Calculations on the Fe$_{2}$IrAl$_{3}$(110) surface (P4/mmm) (d$_{slab}$ = 8.2 Å) with HSE06 (remark: doubtful: it includes the strain energy of another functional's geometry) yield an E$_{surf}$ of 1.49 J m⁻².
With r²SCAN, we obtain for Li replacing Zn in B2 YbZn (sublattice concentration 1/16) a ΔE$_{sub}$ of 0.76 eV.
Calculations on the NbW(100) surface (P4/nmm) (d$_{slab}$ = 11.3 Å) with r2SCAN+SOC yield a work function of 4.61 eV.
With r²SCAN, we obtain for Zn$_{3}$PbSe$_{4}$ (Pm$\bar{3}$m) a power reflection coefficient at 589 nm of 47.40 %, an index of refraction n for 589 nm light of 4.349, an index of refraction n for 193 nm light of 1.182 and an extinction coefficient at 193 nm of 1.933.